Calculated properties

Calculations on IrCsPoO6 (space group Imma) with r²SCAN yield a magnetic moment per atom of 0.00 μB/atom. With r²SCAN+rVV10, we obtain for C24H26N4 (space group P-1) an elastic modulus c45 of 0.8 GPa, an elastic modulus c46 of -2.9 GPa and an elastic modulus c56 of -0.7 GPa.